First-principles data

CaBeSiO₄ (space group Cc) was studied in DFT (r2SCAN), where its net magnetic moment μ equals 0.0 Bohr magnetons per atom.